Crystal  Symmetry  Case  Method  Remark  Result
Sn₃Se₅  Pnma, no. 62  -  r2SCAN+rVV10  -  formation energy from the elements -0.42 eV atom⁻¹
Mn₂FeBr₆  Pnnm, no. 58  -  a study of an altermagnet's splitting in HSE06 (with r2SCAN+rVV10's k-mesh correction)  from a coarse k-mesh  mean AM spin splitting at the HSE06 level 0.050 eV
Nb3Mn3AlSi2  P-62m  (11-21) surface  r²SCAN  -  surface energy 2.03 J/m^2
Sc₃AsO₆  P1̄, no. 2  -  r2SCAN+rVV10  -  theoretical lowest direct bandgap 4.04 eV